DFT results

Calculations on Ru self-diffusion along the coincidence interface of Ru(0001) with Al-terminated α-Al2O3(0001) (matched at 3:1 surface cells, rotated by 30°, Al2O3 strained by -1.6% and -1.6%) with PBEsol (remark: the same calculation in r2SCAN missed its lab check; an idealized interface; not relaxed in its magnetic state; the cell's two interfaces act on each other across the thin layer) yield a vacancy migration barrier along [21̄1̄0] (Ru vacancy) of 2.40 eV and a vacancy migration barrier along [011̄0] (Ru vacancy) of 2.40 eV.